Simulation summary

| formula | system | method | remark | core-hole screening contribution to the Zn 2p3/2 BE shift relative to the substrate signal [eV] |
|---|---|---|---|---|
| hydroxyl-covered wurtzite-type ZnO(0001) bearing 5.6 bridge-bonded OH groups per square nanometer | surface Zn atom (bonded to 4 O; 1.1 Å below the adsorbate-free surface's top heavy atom; one of 3 alike) beside reacted AlCl3 (split into AlCl2 (on O and Zn) and Cl (on Zn)), coverage 0.92 per nm² | r²SCAN ΔSCF on r²SCAN+rVV10 geometries | its lab check passed, but had no case like this; the slab has an unscreened polarization field; other products may be lower | 0.30 |